First-principles data

BiCuOTe [P4/nmm, tetragonal], (100) slab, 4.1 Å thick film by DFT-PBE -> theoretical E_g 0.0 eV; vs measured: bulk BiCuOTe (P4/nmm): band gap = 0.4 eV (approximate value)